Calculated properties

According to r2SCAN meta-GGA, Cr$_6$GaSi in Pm$\bar{3}$ has a V$_{zz}$ at the Cr nucleus of 2.37 ×10²¹ V/m², a Cr quadrupolar asymmetry parameter η$_Q$ of 0.76, a Cr quadrupolar coupling magnitude of 8.58 MHz, a highest-frequency Cr NQR line of 4.68 MHz, a V$_{zz}$ at the Ga nucleus of 0.19 ×10²¹ V/m² and a Ga quadrupolar asymmetry parameter η$_Q$ of 0.00.

According to r2SCAN meta-GGA, Nb2CuSi2 in Immm has a C44 of 131 GPa, a C55 of 121 GPa and a C66 of 122 GPa.

At the r2SCAN meta-GGA level, PdPt in I4$_1$/amd shows a Pd 4d electron count per atom (filled states) of 9.2, an occupied Pd 4d band center relative to the Fermi level of -2.83 eV, a Pt 5d electron count per atom (filled states) of 8.9 and an occupied Pt 5d band center relative to the Fermi level of -3.18 eV.

According to r2SCAN meta-GGA, Sc$_5$Pd$_2$Al$_4$ in Pbam has a reflectivity (450 nm) of 52 %, a reflectivity (550 nm) of 56 %, a reflectivity (633 nm) of 55 % and a reflectivity (650 nm) of 56 %.

According to r2SCAN meta-GGA, InPO4 in I41/amd has an E$_f$ of -2.21 eV per atom.

According to r2SCAN meta-GGA, Zr$_8$C$_3$O$_2$ in C2/m has a reflectivity (450 nm) of 40 %, a reflectivity (550 nm) of 44 %, a reflectivity (633 nm) of 46 % and a reflectivity (650 nm) of 47 %.

According to r2SCAN meta-GGA, BaNiIrGa in R3m has a Ba-5d N(E$_F$) per eV per Ba atom of 0.38, a Ni-3d N(E$_F$) per eV per Ni atom of 0.88, an Ir-5d N(E$_F$) per eV per Ir atom of 0.79, a Ga-4s N(E$_F$) per eV per Ga atom of 0.045 and a Ga-4p N(E$_F$) per eV per Ga atom of 0.34.

At the HSE06 hybrid DFT level, Pb2InNpCl8 in P2/m shows a calculated band gap E$_g$ of 2.99 eV.